With DFT-r2SCAN, we obtain for an In atom (bonded to 6 O at 2.03 to 2.28 Å) in amorphous InGaZnO4 of low density (4.75 g/cm³) (defect-free, quenched sample 7) (remark: such values missed their lab check, which had only other elements; a learned potential made the glass) an indium-115 quadrupolar coupling C_Q of -165 MHz and an EFG tensor asymmetry of 0.68.